Computed values

compound	space group	case	theory	remark	result	lab value
Ag4In7Bi	Amm2	-	GGA-PBE	-	formation energy 0.0 eV/atom	-
TiCd(100) surface	P4/nmm	5.7 Å film	GGA-PBEsol	-	mean nearest-neighbor separation 2.745 Å; film thickness t from the outermost nuclear positions 4.263 Å; shortest interatomic distance 2.630 Å	-
Sc2Al	-	film with its surfaces parallel to the (10-10) planes, about 13 Å thick, with Li for the outermost Sc	GGA-PBE	-	electron work function 3.9 eV	-
sinoite (disilicon dinitride oxide)	-	(010)-oriented surface, 8.3 Å film	r2SCAN meta-GGA	-	surface formation energy 2.3 J/m²	-
Ca3Ag3PAs2	P3	neutral calcium-site vacancy, 27-atom cell, from the pure elements	PET-OMat-S (machine-learned potential)	-	E_form 3.3 eV	-
ZnTe	F-43m	(110) surface, 19.3 Å film	GGA-PBEsol	-	calculated lowest direct band-gap energy E_dir 1.524 eV	bulk ZnTe (F-43m): band gap 2.26 eV (bulk)
AgCdSb3	I4mm	nanosheet, 3 layers	DFT-LDA	-	DOS near E_F (about ±0.2 eV) 0.444 states/eV per atom	-
NbSnS4	P2/m	neutral sulfur-site vacancy (next to 2 Nb and 1 Sn), 24-atom cell	PBE+D3(BJ)	-	DOS near E_F (about ±0.4 eV) 0.341 states/eV per atom	-
Fe2Co3Ni3	Pmmm	nickel-site copper (site 3 of 3), 1 in 12	GGA-PBEsol	-	cell parameter a 3.472 Å; cell length b 3.474 Å; c-axis lattice parameter 7.041 Å; average nearest-neighbor distance at the 12-coordinate dopant site 2.483 Å; ΔV/V (per-atom volumes) 0.261 %	-
CrFeSeTe	P3m1	(11-20) surface, 5.8 Å film	GGA-PBEsol	-	electron work function 4.8 eV	-
novgorodovaite (CaCH2O3Cl)	-	neutral carbon self-interstitial, 32-atom cell, from the pure elements	GGA-PBEsol	-	E_form 4.3 eV	-
PdAu2Ag	P2/m	gold-site magnesium (next to 2 Ag, 6 Au and 4 Pd), 12.5% Mg	GGA-PBEsol	-	cell parameter a 4.862 Å; cell length b 2.862 Å; c-axis lattice parameter 4.899 Å; average nearest-neighbor distance at the 12-coordinate dopant site 2.827 Å; ΔV/V (per-atom volumes) -0.228 %	-
cubic zirconium nitride	-	nitrogen-site sulfur, 1 in 16	DFT-LDA	doubtful: it includes the strain energy of another functional's geometry	substitution energy E_sub 2.7 eV	-
HfTiNbVO8	Pm	-	DFT-LDA	doubtful: it includes the strain energy of another functional's geometry	formation energy -3.4 eV/atom	-
Al3PAs2	P3m1	-	r2SCAN meta-GGA	-	m_h* (harmonic average over directions) 0.300 m_e; Voigt–Reuss–Hill shear modulus 47.11 GPa; Hill-averaged Young's modulus 118.2 GPa; C11 152.3 GPa; C12 49.46 GPa	-
orthorhombic ZnSb	Pbca	(010) surface, 3.8 Å film	PET-OMat-S+D3(BJ) (machine-learned potential)	-	surface formation energy 0.5 J/m²	-
GaAlO3(11-20) surface	R-3	9.9 Å film	PET-OMat-S+D3(BJ) (machine-learned potential)	-	surface formation energy 2.0 J/m²	-
Ba2ZrTiO6	Fm-3m	-	r2SCAN meta-GGA	doubtful: the cell and its end members may not have kept one structure	alloy formation enthalpy from the Pm-3m parent compounds BaZrO3 and BaTiO3 -3.533 meV per atom	-
Cu6PtNi	P-6m2	-	EAM (force field)	-	Voigt–Reuss–Hill shear modulus 56.95 GPa; Hill-averaged Young's modulus 150.8 GPa; C11 241.4 GPa; C12 124.3 GPa; C13 76.04 GPa; C33 254.7 GPa	-
La3Y3TaNbO14	P1	-	r2SCAN meta-GGA	-	m_h* (harmonic average over directions) 1.992 m_e; alloy formation enthalpy from the Pm parent compounds La3Y3Ta2O14 and La3Y3Nb2O14 0.033 meV per atom	-
B20 RhSn(001) surface	-	5.1 Å film	GGA-PBEsol	doubtful: it includes the strain energy of another functional's geometry	surface formation energy 1.2 J/m²	-
β-HgS	F-43m	(110) surface, 8.4 Å film	WC	-	EA 4.4 eV	-
B2NP(11-20) surface	P3m1	4.3 Å film	optB88-vdW	doubtful: it includes the strain energy of another functional's geometry	surface formation energy 0.7 J/m²	-
Hf6TaWC8	I4/mmm	-	GGA-PBEsol	-	volume 12 A^3/atom	-